DFT results

compound, symmetry, functional, result
Li₂MnAgP₂, #115, r²SCAN, mean atomic volume 16.4 Å³/atom
beryllium silicon nitride, #19, r²SCAN, calculated band gap 6.22 eV
Rb₄Sn₉, #107, PBE, mean atomic volume 43.3 Å³/atom
LiTl2AgTe2, P-4m2, r2SCAN+rVV10, theoretical density 7.54 g/cm3; atomisation energy per atom 2.90 eV per atom
MoP₃S₂, #166, r2SCAN+rVV10, theoretical density 3.50 g/cm3; energy relative to the most stable decomposition products 33 meV/atom; atomisation energy per atom 4.26 eV per atom
Cd2SiO4, Fddd, r2SCAN+rVV10, shear modulus of elasticity 46 GPa; Young's modulus 124 GPa
Th₃O₅F₂, #166, r²SCAN, formation energy from the elements -4.23 eV per atom
Cs₂MgH₄, #139, PBE, calculated band gap 2.98 eV
zinc dicyanide, #102, HSE06, mean atomic volume 20.9 Å³/atom
Mg₂ZnBeTe₄, #82, HSE06, calculated minimum vertical gap between the valence and conduction bands 3.06 eV
MnFeCrTcO6, R3, r2SCAN+U, calculated minimum vertical gap between the valence and conduction bands 1.56 eV
UTaN₃, #62, PBE, formation energy from the elements -1.20 eV per atom